First-principles data

TiWGe [P-62m], -1% biaxial strain in the (11-20) plane by r²SCAN → volume 15.6 Å³/atom
TiMoN2 [P-6], under biaxial strain of +1.6% in the (0001) plane by LDA → density of states within about 0.4 eV of the Fermi level 0.316 states/eV per atom
cubic LaH3, uniaxial strain ε = -1% along [110] by MACE-MPA-0 (machine-learned potential) → energy relative to the unstrained cell 0.394 meV/atom, uniaxial stress, positive in tension -1.168 GPa
fcc Ag, at 3 GPa by PBEsol → density of states within about 0.2 eV of the Fermi level 0.258 states/eV per atom, mean Fermi velocity 14.33 10⁵ m/s, melting point 1357 K [measured: Ag (Fm-3m) at ambient pressure: melting point = 960 °C (99.9% Ag)]
w-BN [P63mc] by LDA → elastic constant C33 1099 GPa, elastic constant C44 346.0 GPa
WVF6Cl2 [Fm-3m] by LAK → magnetic moment 0.30 μB/atom
Cs2Te [P63/mmc] by RPBE → calculated band gap 1.59 eV [measured: Cs2Te (Pnma): band gap = 3.3 eV]
W3MoSe5Te3 [Pm] by r²SCAN (remark: doubtful: it includes the strain energy of another functional's geometry) → formation energy -0.40 eV/atom
GeSi5C5Sn [Cm] by PBE → density of states within about 0.4 eV of the Fermi level 0.090 states/eV per atom
Si3H, two-dimensional (2D) nanosheet, under an in-plane biaxial strain of +2% by BLYP → calculated smallest direct gap 1.054 eV
In2GaAlO6 [P-6m2], +1% biaxial strain in the (0001) plane by PBEsol → strain normal to the (0001) plane -0.921 %
Al4TeSeP2 [Fmm2] by PBEsol → density of states within about 0.2 eV of the Fermi level 0.310 states/eV per atom
BaSrPb2O6 [Fm-3m] by PBEsol → formation energy -1.73 eV/atom
CdZnSeTe [P3m1], under biaxial strain of +0.5% in the (0001) plane by HSE06 → calculated smallest direct gap 0.487 eV
ordered In2S1.5Te1.5 [C2/m] by r2SCAN+D3(BJ) → density of states within about 0.2 eV of the Fermi level 0.110 states/eV per atom
8H-SiC [P63mc], uniaxial strain ε = +0.8% along [1-100] by PBE → hole mass (harmonic mean over directions) 0.624 m_e, energy relative to the unstrained cell 0.933 meV/atom, uniaxial stress, positive in tension 3.621 GPa [measured: unstrained SiC (4H, P63mc): hole mass = 1 m_e (density-of-states)]